HSE gives Ba3MgAg2 (P4/mmm) (remark: without LO-TO splitting) a highest zone-center phonon of 142 cm⁻¹. r²SCAN+SOC predicts that monoclinic Pb<sub>2</sub>SeS (C2/m, No. 12) (remark: doubtful: it includes the strain energy of another functional's geometry) has a formation energy of -0.56 eV per atom. r²SCAN+D3(BJ) gives ZrTe2S (P21/m) a lowest optical phonon at the zone centre (negative if imaginary) of 50.07 cm⁻¹. WC gives rhombohedral PbSnTe<sub>2</sub> (R3m, No. 160) (ε_[1-100] = -2.4%, uniaxial) a calculated band gap of 0.20 eV. r²SCAN+D3(BJ) gives trigonal ZrMoS<sub>3</sub>Te (P3m1, No. 156) a volume of 21.3 Å³ per atom. GGA-PBEsol predicts that orthorhombic ZrNb<sub>2</sub>C<sub>2</sub> (Immm, No. 71) (remark: without LO-TO splitting) has a highest zone-center phonon of 626 cm⁻¹. SevenNet-l3i5 (machine-learned potential) predicts that rhombohedral YAuOS (R-3m, No. 166) has a volume of 17.9 Å³ per atom. r²SCAN gives LiHgBiF6 (P3) a volume of 12.2 Å³ per atom. r²SCAN predicts that BaScCu2Ge2 (P-3m1) has a resistivity times mean free path, ρλ (along c) of 33.73 10⁻¹⁶ Ω m². r²SCAN predicts that Al5As2Sb3 (I-4m2) (+1% biaxial strain in the (001) plane) (remark: without LO-TO splitting) has a highest zone-center phonon of 355 cm⁻¹. HSE predicts that Rb2Mg2SbBi (P4mm) has a calculated band gap of 1.31 eV. HSE gives monoclinic In<sub>3</sub>GaSeS<sub>3</sub> (Pm, No. 6) (-3% biaxial (001) strain at constant perpendicular cell length) a calculated band gap of 2.40 eV.